DFT results

According to r2SCAN meta-GGA, the (111) surface of Mn4Pt2Cu2N (space group P4/mmm) has a surface energy of 1.71 J m-2.
According to r2SCAN meta-GGA, Zr3N4 (space group Pnma) has a formation energy per atom of -1.74 eV per atom.
At the r2SCAN meta-GGA level, Ti2MoFe6 (space group P3m1) shows a cell volume per atom of 13.2 Å³ per atom.
At the r2SCAN meta-GGA level, RuLaKH6 (space group F-43m, no. 216) shows a net magnetization of 0.00 μB/atom.
At the r2SCAN meta-GGA level, SrSi8 (space group R-3m, no. 166) shows a B_0 of 81 GPa.
At the r2SCAN meta-GGA level, Be2BO6N (space group P2_1, no. 4) shows a B_0 of 72 GPa.
At the r²SCAN+rVV10 level, AuHgTe2 (space group P2_1/c, no. 14) shows a shear elastic modulus of 19 GPa and a modulus of elasticity of 49 GPa.
According to the learned potential PET-OMATPES, at its own relaxed structure and not DFT's, SnAgCoGe2 (space group P1, no. 1) has a mean atomic volume of the MLFF-optimized structure of 20.17 Å³ per atom, a MLIP formation energy (MLIP-relaxed structures) of 0.042 eV per atom and a ΔE_MLIP vs. competing phases (all phases MLIP-relaxed) of 84 meV atom⁻¹.
According to r²SCAN+rVV10, Mo3PN4 (space group P6_3/mcm, no. 193) has a calculated band-gap energy of 0.00 eV.
At the r2SCAN meta-GGA level, TlAsO3 (space group R-3, no. 148) shows a B_0 of 31 GPa.
According to r2SCAN meta-GGA, TiZrPb2O6 (space group P4mm, no. 99) has a formation energy per atom of -2.62 eV per atom.
According to r²SCAN+U, Cs2Fe2HfO11P2 (space group R32, no. 155) has a calculated density of 4.45 g/cm3 and an E_compound − E_competing phases of 46 meV atom⁻¹.
According to r2SCAN meta-GGA, Nb3N2 (space group R-3c) has a calculated density of 8.20 g/cm3, an E_compound − E_competing phases of 34 meV atom⁻¹, a cohesive energy E_c of 6.91 eV per atom and a N(E_F) of 0.51 per eV per atom.
At the r2SCAN meta-GGA level, ordered Sc0.2Ga0.8N (space group Pmn2_1, no. 31) shows a calculated minimum vertical gap between the valence and conduction bands of 0.88 eV.
According to r2SCAN meta-GGA, CuLaBa3As4 (space group P2_1/m, no. 11) has a calculated density of 5.32 g/cm3, an E_compound − E_competing phases of 76 meV atom⁻¹ and a cohesive energy E_c of 4.04 eV per atom.
According to r²SCAN+U, Mo2Mg7O10 (space group C2, no. 5) has a calculated density of 4.43 g/cm3 and an E_compound − E_competing phases of 117 meV atom⁻¹.
At the r²SCAN+U level, WTi2O6 (space group Pnnm, no. 58) shows an energetic preference for ferromagnetism over the lowest-lying alternative ordering of -140.3 meV per magnetic atom.
According to r2SCAN meta-GGA, ZrScN (space group R3m, no. 160) has a calculated band-gap energy of 0.00 eV.
According to HSE06 fit to orders, NaCu2O2 (space group Pnma) (transition: Néel) has a mean-field T_N from exchange constants fitted to magnetic orderings in HSE06 of 46 K, a HSE06 Weiss constant from a fit to ordered spin states of 41 K, a magnon band width W_mag (HSE06 fit to spin configurations) of 46 meV and a spin-wave velocity v_sw from exchange constants fitted to magnetic orders in HSE06 of 2.6 km s⁻¹.
At the a device simulation on DFT inputs level, ordered Hg0.2Zn0.8Se (space group P2_1, no. 4) (light: lamp, lifetime: 1, gap: HSE06, bands: semilocal, electron mobility: 410, hole mobility: 23, shift: 0.12) (remark: with an input set by hand) shows an electron drift mobility in the PV cell of 410.0 cm² V⁻¹ s⁻¹ and a hole mobility in the cell of 23.0 cm² V⁻¹ s⁻¹.
At the PBEsol+DMFT at 600 K with a fixed double counting, paramagnetic level, VLa2N3 (space group Immm, no. 71) (double counting: fixed, bands: pbesol, kelvin: 600) shows a PM-state E_gap (DMFT) of 0.0 eV, a m*/m_band (DMFT) of 1.27, a DMFT-calculated electronic heat capacity coefficient per f.u. of 5.5 mJ/(mol K²), a largest long-time local moment (z component, paramagnetic DMFT) of 0.19 μB and a maximum DMFT instantaneous local moment √⟨m_z²⟩ of 1.67 μB.
According to r2SCAN meta-GGA, the (211) surface of LuFe4Si2 (space group Pnnm) has a vacuum work function of 4.18 eV.
At the HSE06 hybrid DFT level, PbSrSb2O8 (space group P-1, no. 2) shows a calculated band-gap energy of 1.78 eV.
According to r2SCAN meta-GGA, Mo7Si3 (space group P1, no. 1) has a formation energy per atom of -0.30 eV per atom.